Calculated properties

An O atom (bonded to 2 In and 1 Ga; 2.80 Å from the defect) at an O vacancy (charge 0; the missing O was bonded to 2 In and 2 Ga; nearest metals Ga at 1.6 Å, In at 2.1 Å, Ga at 2.2 Å, In at 2.4 Å and Ga at 3.4 Å) in amorphous InGaO_x (In/Ga = 2/1) was studied in r2SCAN meta-GGA (remark: not checked against measurements; a learned potential made the glass; the structure isn't a minimum in HSE06; with the core hole its sign may differ), where its initial-state O 1s binding-energy shift (relative to its element's mean in the defect-free film) equals -0.39 eV and its initial-state O 1s binding-energy shift (relative to the same atom without the defect) equals 0.21 eV.

The reaction O-H* + O-Y(MeCp)2* → (O)2Y(MeCp)* + MeCpH (later ligand exchange; following O-H* + Y(MeCp)3 → O-Y(MeCp)2* + MeCpH; the grafted Y is bonded to one O and one OH of the surface) on amorphous SiO2 with 4.1 OH per nm² (1.45 nm² cell) was studied in r2SCAN+rVV10 (remark: one patch of a glass that a learned potential made), where its highest occupied level of the slab (before the step, relative to vacuum) equals -5.73 eV, its lowest unoccupied level of the slab (before the step, relative to vacuum) equals -1.91 eV, its change in the cell's outward dipole (at the transition state, from the surface before the step) equals 0.36 e Å and its Hirshfeld charge of the reacting Y atom (at the transition state) equals 0.77 e.

The reaction Si-H + NH3 → Si-NH2 + H2 of one molecule with one Si-H bond in silicon-rich hydrogenated amorphous silicon nitride (SiN:H) with 13% H (modelled as Si52N56H16) (at one 1.48 Å bond picked as typical, with the attacked Si bonded to H at 1.48, N at 1.75, N at 1.77 and Si at 2.41 Å, and the leaving H to 1 Si) was studied in r2SCAN+rVV10 (remark: this method missed its lab check on reaction energies; the glass is a bond-switching model; other bonds change too), where its reaction energy (from the free gas and the empty glass, with the by-product removed to the gas, negative if favourable) equals -0.39 eV.

3C-SiC:O (F-43m, [O] = 1.5×10²¹ cm⁻³, 3.12% of C sites) (periodic impurity array (q = 0), undoped r2SCAN latt. params., site sym. 3m, w/o SOC) was studied in LAK on r2SCAN geometries (remark: not checked against measurements; another form is close in energy, and other methods may prefer it), where its shift on doping of the lowest level into which the conduction band edge splits equals -0.679 eV, its spectral weight of the lowest level into which the conduction band edge splits equals 29 %, its shift on doping of the second-lowest level into which the conduction band edge splits equals 0.047 eV and its spectral weight of the second-lowest level into which the conduction band edge splits equals 66 %.

Within RPBE, hafnium diboride (P6/mmm) (AlB₂-type, (101̄0)[1̄21̄0] shear, other stress components relaxed) (remark: not checked against measurements) is found to have an engineering shear strain at the peak stress of 19.9 %.

the reaction Ru(CO)4* → Ru(CO)3* + CO* on Ru/Si-terminated CsCl-type RuSi(110) precovered with 4.1 CO per nm² (0.97 nm² cell) was studied in harmonic transition-state theory on optB88-vdW//rev-vdW-DF2 (remark: the same calculation in rev-vdW-DF2 missed its lab check on clean surfaces' barriers; the barrier may be too high, as the path starts above the reactants' lowest state; the saddle has no imaginary mode on a rigid slab; may be too fast, as any rise to the separated fragments isn't counted), where its log10 of the reaction probability per collision from the gas (300 °C, if the layer doesn't block it) equals 0.0.

a silicon dangling bond back-bonded to three oxygen atoms near the interface of SiO₂ with Si₀.₇₅Ge₀.₂₅(001) coherently strained to Si (3.6 Å into the amorphous SiO2 from interface 2, total charge 0, reaction: Si-H + H2S → Si-SH + H2) was studied in HSE06 + transition-state theory with a kT/h prefactor (remark: one path at one site in one model; the products have a lower arrangement; not checked against measurements), where its log10 of the zero-point-corrected reverse rate per second (at 125 °C) equals -11.5 and its log10 of the zero-point-corrected reverse rate per second (at 400 °C) equals -1.3.

The band of the bend of OH bonded to Si (5 modes per cell) at the reacting site before the step O-H* + SiMe3(NMe2) → O-SiMe3* + HNMe2 on OH-modified Si(111) with one Si–OH bond at every surface Si atom (slab model with a cell area of 1.2 nm²) was studied in GGA-PBEsol (remark: not checked against measurements; an idealized termination), where its infrared intensity (per cell, field normal to the surface) equals 130 km/mol.

A C atom (bonded to 2 H and O, and to O of the surface) of intact adsorbed HCHO on monoclinic HfO₂(1̄11) hydroxylated to 2.3 bridged and 2.3 terminal OH groups/nm² (surface concentration Γ = 0.76 nm⁻²) was studied in r2SCAN on r2SCAN+rVV10 geometries (remark: a bond of the surface opens), where its Bader charge of C (ground state) equals 1.09 e, its Bader charge of C (with the core hole, counting its charge) equals -0.02 e and its adsorbate's gain of Bader electrons with the core hole (which overstates the charge transfer) equals 0.66.

The band of the O-H stretch of hydrogen-bonded OH bonded to Ga and In (one mode per cell) at the reacting site before the step O-H* + O-SiMe2(NMe2)* → (O)2SiMe2* + HNMe2 (earlier: SiMe2(NMe2)2 binds at O-H and loses NMe2 as HNMe2) on amorphous InGaZnO₄ with a surface OH density of 6.9 nm⁻² (slab model with a cell area of 1.2 nm²) was studied in r2SCAN+rVV10 (remark: one small patch, and a learned potential made the glass), where its mean length of the stretching bonds equals 1.028 Å, its Cartesian force constant between the bond's two atoms (along the bond) equals 24.1 eV/Å² and its hydrogen-bond length from H to N equals 1.63 Å.

Within r2SCAN meta-GGA, an O vacancy with added 2 H near the interface of monoclinic HfO2(001) on amorphous SiO2 (2.0 Å into the amorphous SiO2 from interface 1) (remark: one site in one model; this method missed its lab check) is found to have a Si-H bond length (charge state +2) of 1.459 Å, a harmonic Si-H stretch wavenumber (charge state +2) of 2334 cm-1, an anharmonic Si-H stretch wavenumber (charge state +2) of 2264 cm-1, a harmonic Si-D stretch wavenumber (charge state +2) of 1679 cm-1 and an anharmonic Si-D stretch wavenumber (charge state +2) of 1643 cm-1.

Within RPBE//r2SCAN+rVV10, the etch step (*Ge)2(*GeI)GeI + HCl(g) → (*Ge)2GeICl + *GeHI (HCl breaking the Ge-Ge dimer bond) on I/Ge(100)-(2×1) with I-Ge-Ge-I dimers (lateral cell size: 1.28 nm²) (remark: not checked against measurements) is found to have an adsorption energy before reaction (negative if bound) of 0.01 eV and a reaction energy (from the separated reactants to the product) of 1.95 eV.

Within PBEsol (partly with r2SCAN force constants) + T-matrix and Boltzmann transport, B on O's site in bixbyite In2O3 (Ia-3) (charge +5, B relaxed off the site, like an interstitial beside a vacancy, no free-carrier scattering) (remark: the same calculation in r2SCAN missed its lab check on dopants that give free carriers; the defect's scattering is probably a little low) is found to have a threshold defect concentration (lowering the lattice thermal conductivity at 300 K by 10%) of 1.3e+19 cm⁻³ and a threshold defect concentration (lowering the lattice thermal conductivity at 300 K by 50%) of 2.3e+20 cm⁻³.

Within DD-PBE0 on HSE06 geometries, a defect pair of a Ti substitutional on Si and O at an interstitial site in 4H-silicon carbide (4H polytype, charge -1, spin 1/2, on the quasi-cubic site of Si, about Cs symmetry, nucleus: Si with 4 C at 1.84 to 1.92 Å, 2.96 Å from the atom with the most spin) (remark: this charge is never the stable one; sensitive to the k-mesh; rough, as it's sensitive to the k-mesh; the isotropic part lacks core polarization) is found to have an isotropic ²⁹Si hyperfine coupling a of 3.25 MHz and an axial ²⁹Si hyperfine coupling b (A∥ = a + 2b) of -2.51 MHz.

Within r2SCAN ΔSCF on r2SCAN+rVV10 geometries, a Sn atom (in C4H12N2Sn; bonded to 2 N, and to 2 O of the surface) of the adsorbed product of the step O-H* + O-Sn(NMe2)3* → (O)2Sn(NMe2)2* + HNMe2 (earlier: Sn(NMe2)4 binds at O-H and loses NMe2 as HNMe2) on hydroxylated rutile SnO₂(110) with surface densities of 4.7 terminal and 4.7 bridging OH per nm² (surface concentration Γ = 0.78 nm⁻²) (remark: its lab check passed, but had no case like this; the product may have lower forms) is found to have a core-level Sn 3d5/2 binding-energy shift (relative to the substrate's own line) of 0.16 eV, an initial-state part of the Sn 3d5/2 shift (relative to the substrate's own line) of 0.09 eV and a final-state (screening) part of the Sn 3d5/2 shift (relative to the substrate's own line) of 0.07 eV.

Within HSE06 on r2SCAN+rVV10 geometries, Hf₀.₅Zr₀.₅O₂ in space group Pca2₁ (No. 29) (ε = +3% (biaxial), (101) film, Hf₁₆Zr₁₆O₆₄ SQS supercell, uniform P reversal, oxygen moving across the cation planes via a Pbcm structure) is found to have a theoretical band gap (at the transition state) of 5.46 eV.

diffusive transport of hydrogen along the Σ3[11̄0](112) symmetric tilt GB in tungsten (bcc) was studied in RPBE (remark: the same calculation in r2SCAN missed its lab check), where its migration barrier of the interstitial H (along [1-10]) equals 0.49 eV and its migration barrier of the interstitial H (along [11-1]) equals 0.54 eV.

Si(OSiH₃)₂(SiH₃)-H + NH₂O⁻ (Si-H cleavage in water, Si native oxide cluster model) (3 additional explicit H₂O, etchant at 1 mol L⁻¹, associative reaction path) was studied in PBE0-D3(BJ)/SMD//B3LYP-D4 (remark: this method missed its lab check; the change with temperature is unreliable), where its log10 of the Eyring rate per bond in s⁻¹ (80 °C, 1 mol/L of etchant) equals 5.9.

the aqueous cleavage of the Si-O bond of Si(OH)3-OAl(OH)2(H2O) (a cluster model of a silicate of Al) by water (helped by H3PO4) (3 further explicit waters, etchant at 1 mol/L, associative path) was studied in r2SCAN-D4/SMD//B3LYP-D4 (remark: this method missed its lab check; includes the metal's uptake of water; the metal may hold too few waters; forms with a further bridge, which can be much lower, were left out), where its Gibbs energy of the product complex relative to the separated reactants (25 °C) equals -22.0 kJ/mol.

Ni on Mg's site in MgO (Fm-3m) (charge -1, spin 1/2, about D2h symmetry, nucleus: O with 5 Mg at 1.99 to 2.09 Å and 1 Ni at 2.23 Å, 2.23 Å from the atom with the most spin, mean of 2 alike) was studied in PBEsol on HSE06 geometries (remark: not a gapped ground state in this method), where its isotropic ¹⁷O hyperfine coupling a equals -12.6 MHz, its axial ¹⁷O hyperfine coupling b (A∥ = a + 2b) equals -3.70 MHz, its quadrupole coupling eQVzz/h of ¹⁷O equals -0.61 MHz and its net spin on the atom (in its Voronoi cell) equals 0.015 electrons.

The band of the symmetric C-H stretch of CH3 bonded to Ru (one mode per cell) at the reacting site after the step Pt(MeCp)Me3 → Pt(MeCp)Me2* + Me* on (2×2)-O/Ru(0001), 0.25 ML in hcp hollow sites (slab model with a cell area of 1.0 nm²) was studied in r2SCAN+rVV10 (remark: not checked against measurements; the product may have lower forms), where its infrared intensity (per cell, field normal to the surface) equals 4.1 km/mol.

Within r2SCAN+rVV10, MgCp2 adsorbed on bare wurtzite ZnO(10-10) (molecularly adsorbed at 0.75 per nm²) (remark: partly dissociated, with a bond stretched by over 18%) is found to have a shortest bond from adsorbate C to surface Zn of 2.31 Å, a shortest bond from adsorbate Mg to surface O of 1.99 Å, a largest change in Mg-C bond length on adsorption of 1.654 Å, a largest change in C-C bond length on adsorption of 0.024 Å and a largest change in C-H bond length on adsorption of 0.015 Å.

Within transition-state theory on r2SCAN+rVV10, the reaction Si-C + HBr → Si-Br + H-C of one molecule with one Si-C bond in hybrid organosilica glass (SiCOH) with CH₂ substituted for one in four bridging oxygens (simulation cell Si₃₂C₁₆O₄₈H₃₂) (one typical bond, r = 1.84 Å, θ(Si–C–X) = 110°/110°/110°, nearest neighbors of attacked Si: 3 O and 1 C, of leaving C: 2 H and 2 Si) (remark: not checked against measurements; the glass is a bond-switching model; no tunnelling or back reaction) is found to have a log10 of the prefactor in s⁻¹ (including the zero-point term, 900 °C) of 12.1.

Within r2SCAN + T-matrix, Ru on Si's site in zinc-blende GeSi (F-43m) (ordered model, neutral) (remark: not checked against measurements; the real, disordered material conducts heat much less well) is found to have a lowest resonant phonon-scattering frequency (sharp or broad, from the scattering phase shifts) of 2.4 THz.

The band of the torsion of CH3 bonded to N (mixed with the skeletal bend at Ti bonded to three Ir and three N; 5 modes per cell) at the reacting site after the step Ti(NMe2)4 → Ti(NMe2)3* + NMe2* on bare Ir(111) (1.0 nm² cell) was studied in r2SCAN+rVV10 (remark: not checked against measurements; the product may have lower forms), where its infrared intensity (per cell, field normal to the surface) equals 7.8 km/mol.

Within r2SCAN-D4//rev-vdW-DF2, the sublimation Dy2(C7H11O4)6(s) → Dy2(C7H11O4)6(g) (C7H11O4 has SMILES CCOC(=O)C=C([O-])OCC) (molecular crystal, space group P1̄, Z = 2 in the primitive cell) (remark: the same calculation in rev-vdW-DF2 missed its lab check on differences between like compounds; a free molecule wasn't fully relaxed) is found to have a static sublimation energy (no vibrations) of 226.9 kJ/mol, a sublimation enthalpy at 298 K (estimated as the static energy minus 2RT) of 222.0 kJ/mol and a D4 dispersion part of the static sublimation energy of 141.5 kJ/mol.

The O atom (of those within 4 Å) whose 1s level changes most at an O vacancy holding one H (charge -1; with two electrons trapped on metals) in amorphous InGaO_x (In/Ga = 1/2) was studied in LAK on r2SCAN geometries (remark: such values missed their lab check; a learned potential made the glass; some sites may ionize in a larger cell; some sites aren't minima in HSE06; some sites include a lasting rearrangement of the glass; most sites are probably less stable than at charge +1), where its size of the quadrupole coupling C_Q of ¹⁷O (mean over the 3 sites where it's bonded to 2 In and 2 Ga) equals 2.95 MHz and its size of the quadrupole coupling C_Q of ¹⁷O (mean over the 8 sites where it's bonded to 1 In and 2 Ga) equals 4.54 MHz.

Within HSE06 hybrid DFT, a substitutional Na impurity in carbon (Fd3̄m) (charge -2, spin 1/2, about C3v symmetry, nucleus: C with 4 C at 1.54 to 1.56 Å, 3.83 Å from the atom with the most spin, mean of 3 alike) is found to have an isotropic ¹³C hyperfine coupling a of 6.38 MHz, an axial ¹³C hyperfine coupling b (A∥ = a + 2b) of 0.55 MHz, a net spin on the atom (in its Voronoi cell) of 0.003 electrons, a net s spin on the atom (in its PAW sphere) of 0.001 electrons and a net p spin on the atom (in its PAW sphere) of 0.001 electrons.

the aqueous conversion of [Hf(C2O4)2(OH)2(H2O)]²⁻ (pentagonal bipyramidal, singlet, ligand bound by 4 carboxyl O) to [Hf(C2O4)2(OH)2]²⁻ (octahedral, singlet, ligand bound by 4 carboxyl O) (balanced by liquid water; ligand, in any protonation state: oxalate) was studied in r2SCAN-D4/SMD//B3LYP-D4 with no outer waters (remark: not checked against measurements), where its standard Gibbs energy change at 25 °C equals -1.8 kJ/mol.

Within optB88-vdW//rev-vdW-DF2, NH₃(a) → NH₂(a) + H(a) on the Rh(111) surface with a preadsorbed oxygen density of 11.9 atoms/nm² (periodic surface cell of 1.01 square nanometres) (remark: the same calculation in rev-vdW-DF2 missed its lab check on clean surfaces' barriers) is found to have an activation barrier from the adsorbed reactant of 2.21 eV, a reverse activation barrier from the separately adsorbed products of 0.62 eV, an energy of the transition state relative to the gas-phase reactant of 0.72 eV and an energy of the transition state less that on the clean surface, both relative to the gas of 0.42 eV.

silicon nitride Si-N scission by HF₂⁻ with NH₄⁺ (aqueous, cluster model Si(NH₂)₃-N(SiH₃)₂) (associative reaction path, 1 M etchant as a preformed complex, 3 added explicit waters) was studied in LC-ωPBE-D3(BJ)/SMD//B3LYP-D4 (remark: this method missed its lab check), where its Gibbs energy of the first intermediate relative to the separated reactants (adduct, 25 °C) equals -31.9 kJ/mol, its Gibbs energy of the second transition state relative to the separated reactants (H transfer, 25 °C) equals -17.6 kJ/mol and its Gibbs energy of the third transition state relative to the separated reactants (Si-F forms, 25 °C) equals -9.1 kJ/mol.

the reaction Mo(NH3)(PF3)4* → Mo(NH2)(PF3)4* + H* on Mo/N-terminated β-Mo2N(001) was studied in harmonic transition-state theory on r2SCAN+rVV10//rev-vdW-DF2 (remark: the same calculation in rev-vdW-DF2 missed its lab check on barriers), where its log10 of the forward rate constant in s⁻¹ (200 °C) equals 7.3, its log10 of the forward rate constant in s⁻¹ (300 °C) equals 8.2, its log10 of the forward rate constant in s⁻¹ (400 °C) equals 8.8 and its log10 of the backward rate constant in s⁻¹ (300 °C, per site at unit coverages) equals -9.2.